| formula | symmetry | case | method | result |
|---|---|---|---|---|
| MnSr2O2Cl2 | I4/mmm, no. 139 | -0.8% uniaxial strain along [001] | PET-OMat-S (machine-learned potential) | volume 19 Å3/atom |
| ZnPb4S4Te | Imm2, no. 44 | - | DFT (PBEsol) | E_f -0.3 eV/atom |
| CuTi2P3 | P-4m2 | - | DFT (PBEsol) | volume 14 Å3/atom |
| beryllium silicide Be2Si | Fm-3m, no. 225 | - | r2SCAN meta-GGA | N(E) within ~0.2 eV of E_F 0.127 states/eV per atom |
| lithium silver iodide LiAg3I4 | I-42m, no. 121 | - | r2SCAN+D3(BJ) | CBM effective mass 0.26 m₀ |
| calcium rhodium phosphide Ca2Rh3P | R-3m, no. 166 | - | DFT (PBEsol) | volume 16 Å3/atom |
| Sr3Ga2O6 | I4/mmm | - | HSE06 hybrid DFT | calculated band gap 2.9 eV |
| MgCN2 | P63/mmc | - | HSE06 hybrid DFT | a 3.268 Å; c 9.406 Å; calculated density 2.455 g/cc; average nearest-neighbour interatomic distance 1.466 Å; shortest N–neighbor distance in the first coordination shell 1.221 Å; distance from N to its farthest first-shell neighbor 1.221 Å |